First-principles data

one Zr atom on free-standing monolayer 1H-MoS2 with two neighbouring S vacancies in the upper face; rev-vdW-DF2 on r²SCAN+rVV10 geometries (remark: the same calculation in r2SCAN+rVV10 missed its lab check); binding energy (at its deepest site, against the free atom, positive if bound) 7.06 eV; energy relative to the free atom (at the transition state for passing through) -3.04 eV; energy relative to an adatom on the pristine sheet (at its deepest site) -3.66 eV; energy relative to an adatom on the pristine sheet (at the transition state for passing through) 0.36 eV
Cu (Fm-3m), B-N pair (interstitial B and interstitial N), 108-site supercell, 1.44 Å apart, sharing 2 host neighbours, B beside 6 Cu, N beside 6 Cu; DFT-r2SCAN (remark: not checked against measurements; the lone B has another site of nearly the same energy); binding energy (positive if they attract) 0.297 eV
Na single atom on defective free-standing 1H-WS2 monolayer with one missing W atom; RPBE on r²SCAN+rVV10 geometries (remark: the same calculation in r2SCAN+rVV10 missed its lab check); binding energy (at its deepest site, against the free atom, positive if bound) 2.40 eV; energy relative to the free atom (at the transition state for passing through) -1.16 eV; energy relative to an adatom on the pristine sheet (at its deepest site) -1.99 eV; energy relative to an adatom on the pristine sheet (at the transition state for passing through) -0.75 eV
one Sb atom on defect-free freestanding single-layer 1T-TiS2; RPBE on r²SCAN+rVV10 geometries (remark: the same calculation in r2SCAN+rVV10 missed its lab check); binding energy (at its deepest site, against the free atom, positive if bound) 1.19 eV; energy relative to the free atom (at the transition state for passing through) 1.74 eV
one Sn atom on free-standing graphene with a divacancy rebuilt as three pentagons and three heptagons; rev-vdW-DF2 on r²SCAN+rVV10 geometries (remark: the same calculation in r2SCAN+rVV10 missed its lab check); binding energy (at its deepest site, against the free atom, positive if bound) 2.37 eV; energy relative to the free atom (at the transition state for passing through) 5.06 eV; energy relative to an adatom on the pristine sheet (at its deepest site) -1.90 eV; energy relative to an adatom on the pristine sheet (at the transition state for passing through) 5.53 eV
one K atom on free-standing monolayer 1H-MoS2 with three empty S columns about one ring; r²SCAN+rVV10 (remark: this method missed its lab check); binding energy (at its deepest site, against the free atom, positive if bound) 3.42 eV; energy relative to the free atom (at the transition state for passing through) 1.76 eV; energy relative to bulk K (at its deepest site) -2.50 eV; energy relative to bulk K (at the transition state for passing through) 2.68 eV; energy relative to an adatom on the pristine sheet (at its deepest site) -1.48 eV; energy relative to an adatom on the pristine sheet (at the transition state for passing through) 3.70 eV
one W atom on defect-free freestanding single-layer 1T-HfS2; RPBE on r²SCAN+rVV10 geometries (remark: the same calculation in r2SCAN+rVV10 missed its lab check; may not be converged); binding energy (at its deepest site, against the free atom, positive if bound) 4.07 eV; energy relative to the free atom (at the transition state for passing through) -1.81 eV
Ru (P63/mmc), N-N pair (interstitial N), 96-site supercell, 2.58 Å apart, sharing 3 host neighbours, each N beside 6 Ru; PBEsol on rescaled r²SCAN geometries (remark: not checked against measurements); binding energy (positive if they attract) -0.323 eV